CoCuAl3 (P3m1) by LAK (remark: doubtful: it includes the strain energy of another functional's geometry) → E_form -0.3 eV per atom
cubic ordered Ba0.75Sr0.25 (Fm-3m) by GGA-PBEsol → E_form 0.0 eV per atom
trigonal GaIn2P3 (P3m1) by PET-OMAD-S (machine-learned potential) → E_form -0.2 eV per atom
trigonal WTaN2 (P3m1) by PET-OMAD-S (machine-learned potential) → E_form -0.5 eV per atom
tetragonal Ta3Ru2W (P4/mmm) by MACE-MPA-0 (machine-learned potential) → E_form -0.3 eV per atom
trigonal HfSiC2 (P3m1) by WC → E_form -0.1 eV per atom
tetragonal ordered Hf0.25Zr0.75N (P4/mmm) by PET-OMat-S (machine-learned potential) → E_form -1.8 eV per atom
Ca3AsCl3 (Pm-3m) by DFT-LDA → E_form -2.2 eV per atom